First-principles data

r²SCAN predicts that Al2SiS (I-42d) has a hole mass (harmonic mean over directions) of 0.597 m_e. SCAN predicts that ZrSn$_{3}$S$_{7}$Se (P3m1) has a hole mass (harmonic mean over directions) of 0.567 m_e.